Calculated properties

Calculations on a Zn atom (bonded to 4 O at 1.94 to 2.00 Å) in InGaZnO₄ (amorphous, low density, 5.24 g/cm³) (defect-free, quenched sample 5) with r2SCAN with semicore states (remark: such values missed their lab check; a learned potential made the glass) yield a nuclear quadrupole coupling constant C_Q of ⁶⁷Zn of -10.5 MHz.